Formula	Symmetry	Case	experimental value	Theory	Result
Pb3ZnSe3Te	Pm	-	-	DFT (PBEsol)	calculated energy band gap 0.67 eV
tetragonal UGeSe	I4/mmm, tetragonal	+0.5% uniaxial strain along [001]	unstrained UGeSe (UGeTe type, I4/mmm): ordered moment = 0.3 μB (for U)	DFT (PBEsol)	density of electronic states g(E) within roughly 0.2 eV on either side of the Fermi level 1.743 states/eV per atom; spin polarization P close to the Fermi level 72.79 %; maximum site-projected spin moment 1.647 μB; ΔE vs. the undeformed cell 0.150 meV per atom; uniaxial normal stress (compression negative) 0.527 GPa